{"formula": "cubic Y2O3", "sg": "Ia-3", "case": "interstitial Pt", "xc": "r2SCAN", "remark": "the spin is unsure; a lower state may be missing", "number of unpaired spins in charge state +4": 0.0, "number of unpaired spins in charge state +3": 1, "number of unpaired spins in charge state +2": 0.0, "number of unpaired spins in charge state 0": 0.0, "number of unpaired spins in charge state -2": 0.0, "number of unpaired spins in charge state -3": 1}
{"formula": "zirconium dioxide", "sg": "No. 29", "case": "Ti at an interstitial site", "xc": "DD-RSH-CAM", "remark": "a lower state may be missing; this method missed its lab check on levels", "spectral width of the emission at T = 300 K (h⁺ capture, initial q = +3) [eV]": 0.78}
{"formula": "transition state for gas-phase ligand exchange between SiH(CH₃)₃ and AlCl₃ to give SiHCl(CH₃)₂ and Al(CH₃)Cl₂", "case": "S = 0 pathway", "xc": "ωB97X-D3(BJ)", "forming Al–C bond length [Å]": 2.01, "Mayer's bond order for the nascent aluminum-carbon bond": 0.79}
{"formula": "wurtzite GaN with Lu on 16.7% of the cation sites", "case": "(0001) film at +1% biaxial strain, one quasi-random Ga40Lu8N48 cell", "xc": "LDA", "remark": "the same calculation in r2SCAN+rVV10 missed its lab check", "ε_xx^∞ (x ⊥ c)": 6.05, "high-frequency dielectric constant parallel to the c axis": 6.16}
{"formula": "CaBe2Ge2-type LaPt₂Ge₂", "case": "cell and coordinates from the r²SCAN meta-GGA", "xc": "r2SCAN", "ρ₀λ product along a (constant mean free path approximation) [×10⁻¹⁶ Ω m²]": 10.1, "c-axis ρ₀λ figure of merit in the constant-mean-free-path approximation [×10⁻¹⁶ Ω m²]": 53.2, "ρ·λ (constant-MFP model, with ρ taken as 3/Tr σ) [×10⁻¹⁶ Ω m²]": 13.8}
{"formula": "copper", "sg": "No. 225", "case": "substitutional-interstitial Mo-H pair (Mo on the Cu site), 108-atom host supercell", "xc": "RPBE on rescaled r2SCAN geometries", "remark": "not checked against measurements; only an order of magnitude, with no vibrational entropy", "log₁₀ K_eq for the pairing reaction X + Y ⇌ XY at 100 °C (dilute limit, concentrations normalized per host atom)": 4.4, "log₁₀ K_eq for the pairing reaction X + Y ⇌ XY at 400 °C (dilute limit, concentrations normalized per host atom)": 2.9}
{"formula": "a-InGaZnO (In:Ga:Zn = 10:1:1)", "case": "O atom (bonded to 2 In and 1 Zn; 3.11 Å from the defect) at interstitial H (charge +1; as a hydroxyl; nearest metals In at 2.5 Å, In at 2.7 Å, Zn at 2.7 Å, In at 2.9 Å and In at 3.1 Å)", "xc": "LAK on r2SCAN geometries", "remark": "such values missed their lab check; a learned potential made the glass", "¹⁷O C_Q [MHz]": 4.43}
{"formula": "Ni₃Sb", "sg": "No. 59", "case": "a < b setting", "xc": "r2SCAN + Boltzmann transport", "remark": "this method missed its lab check", "phonon-limited electrical resistivity along a at 673 K [uOhm cm]": 21.0, "electron-phonon resistivity at 673 K along [010] [uOhm cm]": 35.0, "phonon-limited electrical resistivity along c at 673 K [uOhm cm]": 27.4, "phonon-limited electrical resistivity at 673 K, averaged over directions [uOhm cm]": 26.6}
{"formula": "O vacancy near the amorphous HfO₂/amorphous InGa₃Zn₂O₈ interface", "case": "z = 5.5 Å into a-HfO₂ (z = 0 at interface 2), bonding neighbors: 4 Hf", "xc": "HSE06", "remark": "one site in one model; one charge is only metastable; a nearby site is lower; a lower state of another sort isn't counted; a lower structure may be missing; this method missed its lab check", "(+2/+1) charge transition level above the VBM of amorphous InGa₃Zn₂O₈ [eV]": 3.10, "CTL (+2/+1) depth below the a-InGa₃Zn₂O₈ CBM [eV]": -0.24, "(+2/+1) charge transition level above the VBM of amorphous HfO₂ [eV]": 3.00, "CTL (+2/+1) depth below the a-HfO₂ CBM [eV]": 2.56}
{"formula": "P at the [0001]-tilt Σ7 (21-30) symmetric grain boundary in hcp Ru", "case": "on Ru sites, solute coverage 3.28 atoms/nm²", "xc": "PBEsol + Landauer transport", "remark": "the same calculation in r2SCAN missed its lab check on pure metals' clean boundaries; the solute changed the boundary's structure; may not be converged", "Δγ_GB (specific resistance change from the clean GB) [fΩ m²]": 0.243, "specific resistance [fΩ m²]": 0.823, "average electron reflection coefficient [%]": 54.5, "specific Landauer conductance (per unit area) [×10¹⁵ S/m²]": 0.6628}
{"formula": "perovskite-phase SrTiO₃ with Ca occupying 7 of the Sr sites in 8 formula units", "case": "one quasi-random cell, stress-free, space group Pm, pseudocubic axes a ≤ b ≤ c, single domain at 0 K and fixed strain", "xc": "LDA", "remark": "the same calculation in r2SCAN+rVV10 missed its lab check; functionals disagree over twofold along one direction; functionals disagree on how polar it is; the cell is polar, so this may be a frozen ferroelectric's response; omits the quantum motion that keeps real SrTiO3 non-polar", "smallest principal static dielectric constant ε_s,min": 178, "second-largest eigenvalue of the total (electronic + ionic) dielectric tensor": 180, "static dielectric constant κ along the highest-permittivity principal axis": 260}
{"formula": "antiparallel bilayer of MgCl2 on H-MoTe2 in AbA CbA stacking", "case": "stacking order: bottom → top, anions: uppercase, in-plane lattices: strained to match", "xc": "HSE06-D3(BJ) on r2SCAN+rVV10 geometries", "remark": "not checked against measurements", "potential step (top vacuum minus bottom vacuum) [mV]": 153.8}
{"formula": "porous organosilica glass (SiCOH) with Me/Si = 2/3 (simulation cell: Si₂₇C₁₈O₄₅H₅₄)", "case": "one Ne atom, at the minimum-energy site of one simulation cell, centre 2.46 Å from the closest atom of the guest-free glass, closest contact Ne···H = 2.54 Å", "xc": "r2SCAN on r2SCAN+rVV10 geometries", "remark": "not checked against measurements; the glass is a bond-switching model", "energy of solution from the gas phase (negative if energetically favourable) [eV]": -0.04}
{"formula": "a-GaZnO (Ga:Zn = 1:2)", "case": "O atom (neighbours Zn at 1.83 Å (which has 3 O), Zn at 1.87 Å (4 O), Zn at 1.90 Å (3 O); 3.05 Å from the defect) at an O vacancy (charge +1; the missing O was bonded to 1 Ga and 3 Zn; nearest metals Zn at 1.6 Å, Zn at 1.9 Å, Zn at 2.2 Å, Ga at 3.2 Å and Zn at 3.2 Å)", "xc": "LAK on r2SCAN geometries", "remark": "a learned potential made the glass; this form is never the stable one in HSE06", "atomic s spin population ρ_s in the PAW sphere [electrons]": 0.008, "on-site p spin magnetisation within the PAW radius [electrons]": 0.057}
{"formula": "gaseous In(NEtMe)2", "case": "name: bis(ethylmethylamido)indium", "xc": "ωB97X-D3(BJ)", "vibrational zero-point energy [eV]": 5.981}
{"formula": "GeO₂ (amorphous)", "case": "reaction Ge-O + H2O → Ge-OH + H-O of one molecule with one Ge-O bond, for one representative 1.76 Å Ge–O bond, attacked Ge coordinated by 4 O, leaving O by 2 Ge, Ge–O–Ge angle 126°", "xc": "r2SCAN on r2SCAN+rVV10 geometries", "remark": "barely checked against measurements; a learned potential made the glass; other bonds change too; probably about 0.2 eV too low, to judge by coupled cluster on molecules; the highest of 2 saddles; includes the molecule's move from another atom, where it may react more easily", "E_a (from the molecule's lowest state next to the bond) [eV]": 1.45}